Computed values

Calculations on CuNi2AuN in P4/mmm, No. 123 with PBEsol yield a resistivity at 300 K of 41.4 μΩ cm.